DFT results

Q: What does r2SCANh give for Cd₇AlP₁₆ (space group P1)?
A: The heat of formation is -0.2 eV atom⁻¹.

Task: estimate the r²SCAN result for a (10-10)-oriented Ti₃O surface (space group P6/mmm).
Answer: specific surface energy 1.9 J/m^2

Q: What does r2SCAN+rVV10 give for Ca₃SnSe₄ (space group Cmmm)?
A: The V/N is 26 Å^3/atom.

Task: estimate the r²SCAN result for a (110)-oriented UTaC₂ surface (space group Pnma).
Answer: vacuum work function 3.5 eV

Task: estimate the r²SCAN result for PdSO₄ (space group C2/c).
Answer: heat of formation -1.1 eV atom⁻¹

Q: What does r2SCAN+rVV10 give for MgZnSn₂Sb₄ (space group I-42m)?
A: The density ρ is 5.17 g/cm³, the energy above the convex hull of competing phases is 25 meV atom⁻¹ and the cohesive energy (E_coh) is 2.80 eV atom⁻¹.

Task: estimate the r2SCAN+rVV10 result for V₃O₅ (space group Cmcm).
Answer: heat of formation -2.7 eV atom⁻¹
As measured, V3O5 (P2/c) has a formation enthalpy of -1933 kJ/mol (298 K).

Q: What does r2SCANh give for Zn₈TlAl₇As₈S₈ (space group R3m)?
A: The V/N is 22 Å^3/atom.

Task: estimate the HSE06 with spin-orbit coupling result for Cu₂IBr (space group I-42d).
Answer: calculated VBM–CBM gap 2.3 eV

Task: estimate the r²SCAN result for Ca₆Ir (space group R-3).
Answer: modulus of rigidity (G) 9 GPa and Young's modulus 24 GPa

Task: estimate the r²SCAN result for a (101)-oriented TiMnFe₂Ni₄Sb₄ surface (space group P-42m) (remark: on the TiFeNi2Sb2 side of (101), next to Ni and Ti).
Answer: final-state energy for NH₃ dissociation onto adjacent sites (r2SCAN) -2.18 eV

Q: What does r2SCAN+rVV10 give for La₄GaTe₃ (space group P2/c)?
A: The bulk modulus is 55 GPa.

Q: What does r²SCAN give for TiSn₄O₁₀ (space group P-1)?
A: The net magnetization is 0.0 Bohr magnetons per atom.

Q: What does r²SCAN give for Zr₆ZnN (space group P-1)?
A: The bulk modulus is 107 GPa.

Q: What does r²SCAN give for a (01-15)-oriented HfZn surface (space group R-3m)?
A: The specific surface energy is 1.9 J/m^2.

Task: estimate the r²SCAN result for RhPtGe (space group F-43m).
Answer: V/N 16 Å^3/atom

Q: What does HSE give for CsMg₄SbTe₃ (space group P2₁)?
A: The calculated direct gap Eg^dir is 2.61 eV and the calculated band-gap energy (incl. SOC) is 2.40 eV.

Task: estimate the r2SCAN+U result for CoSc₂O₄ (space group P4₁22).
Answer: density ρ 4.25 g/cm³ and energy above the convex hull of competing phases 75 meV atom⁻¹

Task: estimate the GGA-PBEsol result for HgRhSiO₄(OH) (space group Pnma).
Answer: net magnetization 0.0 Bohr magnetons per atom

Task: estimate the HSE result for Li₂CdSiSe₄ (space group Pmn2₁).
Answer: calculated direct gap Eg^dir 3.04 eV and calculated band-gap energy (incl. SOC) 2.95 eV

Q: What does the study of doping limits (r2SCAN, against HSE06's band edges) give for TiSn₂O₆ (space group P4₂/mnm)?
A: The p-type dopability limit above the valence band edge is 1.03 eV and the n-type doping limit below the CBM is -0.54 eV.

Task: estimate the rev-vdW-DF2 result for Y₃C₅I (space group C2/m).
Answer: V/N 17 Å^3/atom

Q: What does r²SCAN give for Nd₂Ru₂Al₂B (space group I4/mmm)?
A: The density ρ is 6.73 g/cm³, the energy above the convex hull of competing phases is -3 meV atom⁻¹ and the density of states at the Fermi level is 0.50 per eV per atom.

Q: What does DFT-LDA give for ScRh₃Ge₂ (space group Imma)?
A: The modulus of rigidity (G) is 76 GPa and the Young's modulus is 197 GPa.